{"compound": "Nb3WMo4", "space_group": "P4/mmm", "system": "Ti substituting for W, 1 in 4", "method": "r2SCAN+SOC", "remark": "doubtful: it includes the strain energy of another functional's geometry", "substitution energy [eV]": -0.19}
{"compound": "Ca2Pd2Cu", "space_group": "Immm", "system": "neutral Pd vacancy, 30-atom cell", "method": "MS-PBEl", "density of states within about 0.4 eV of the Fermi level [states/eV per atom]": 0.367}